DFT results

crystal; symmetry; system; functional; result
IrCoNiSi6; P3m1; at 4.5 GPa; GGA-PBEsol; "cell length a 3.818 Å; lattice parameter c 9.427 Å; mass density 6.674 g cm⁻³; mean NN distance 2.296 Å"
MoCrC2; #164; constrained to the MoVC2 lattice; LAK; "near-Fermi-level density of states (DOS, window half-width ≈ 0.2 eV) 0.498 states/eV per atom; average electron speed at the Fermi level 2.688 10⁵ m/s"